Task: estimate the r2SCAN+rVV10 result for one Cs atom on free-standing monolayer 1H-MoS2 with a vacancy of one Mo and three of its S neighbours (cut from the upper face) (where it lands from below).
Answer: Cs Bader charge 0.88 e, Hirshfeld magnetic moment of Cs 0.01 μB, total spin magnetic moment 1 μB, nearest-neighbor Cs–S distance 3.58 Å and nearest-neighbor Cs–Mo distance 4.02 Å

Task: estimate the r2SCAN result for one excess Cs atom in methyl-terminated silicate glass (SiCOH) having 2 methyl groups per 3 Si atoms (q = +1, average of the lowest-energy sites of the cells) (remark: the glass is a bond-switching model).
Answer: Cs Bader charge 0.92 e and total spin magnetic moment 0 μB

Task: estimate the r2SCAN+rVV10 result for one Cs atom on a free-standing 1H-WSe2 sheet with an isolated W vacancy (landing site when arriving from above).
Answer: Cs Bader charge 0.88 e, Hirshfeld magnetic moment of Cs 0.00 μB, total spin magnetic moment 1 μB and nearest-neighbor Cs–Se distance 3.44 Å

Task: estimate the r2SCAN+rVV10 result for lone cesium adatom on suspended monolayer graphene with a subnanometre pore of one missing C6 ring, its 6 rim atoms replaced by oxygen (adsorbed state, relaxed).
Answer: Cs Bader charge 0.94 e and nearest-neighbor Cs–O distance 3.06 Å